## freestanding HfO₂ membrane with (010) faces and 6 cation layers, derived from the polar oIII polymorph (Pca2_1), polar axis c, 2×1 cell, bare, doped with 1 Si for Hf per 53 Å² cell, dopants in the middle layers
r2SCAN+rVV10 results
remark: not checked against measurements
mean effective coordination number (ECoN) of Si: 4.0
average nearest-neighbor bond length of Si: 1.682 Å
⟨q_Bader⟩ of Si: 3.21 e
average change in bond vectors far from the dopants: 0.07 Å

## borophosphosilicate glass with three B and two P to 14 Si (modelled as Si28B6P4O75), one triplet O2 molecule, at one cell's bottleneck, in a ring of 5 Si, 3 B, 2 P and 10 O atoms, centred 2.05 Å from the nearest atom of the undisturbed glass, closest contact O to B 2.48 Å
PBE0-D3(BJ) on r2SCAN+rVV10 geometries results
remark: not checked against measurements; the glass is a bond-switching model; the search can miss sites where the gas takes an electron or reacts
bottleneck energy of the easiest permeation path through the glass, relative to the permeant in vacuum: 0.88 eV
overall diffusion barrier along the optimal minimum-energy path (MEP) through the glass, referenced to the lowest-energy site: 1.04 eV

## zinc-blende GaP [F-43m], interstitial As, charge -1, no free-carrier scattering, 1e20 defects/cm³
r2SCAN + T-matrix and Boltzmann transport results
remark: this method missed its lab check on dopants that give free carriers; the defect's scattering is probably a little low
lattice thermal conductivity suppression (1 − κL/κL,0) at 300 K: 77 %
defect contribution to the thermal resistivity at 300 K: 33 m K/kW

## (V_O + S) complex near the SiO₂/4H-SiC interface, polar faces, 0.7 Å into the amorphous SiO2 from interface 2, the C face, (000-1), of 4H-SiC against SiO2
HISS results
remark: one site in one model; not checked against measurements
passivation reaction energy (negative if exothermic) exchanging atoms with orthorhombic S8 (Fermi level at mid-gap of 4H-SiC): -0.79 eV
passivation reaction energy (negative if exothermic) from H2S, releasing H2 (Fermi level at mid-gap of 4H-SiC): -0.30 eV